Calculated properties

pristine (100) surface of TiN, reaction LaCp3 → C15H14La* + H* (by C-H scission, with the H going to the surface's N; LaCp3 = tris(cyclopentadienyl)lanthanum), 1.16 nm² surface unit cell; r2SCAN+rVV10; final-state (FS) bond length of the new H–N bond 1.05 Å